Calculated properties

With r2SCAN+rVV10, we obtain for a Cl atom (bonded to Al of the surface) of the adsorbed product of the step MoO2Cl2 → MoO2Cl* + Cl* on clean (10-10)-oriented AlN surface (surface coverage 1.08 nm⁻²) (remark: the product may have lower forms) a Cl–Al(surf) bond length of 2.17 Å and a height above the topmost non-hydrogen atom of the adsorbate-free surface of 2.1 Å.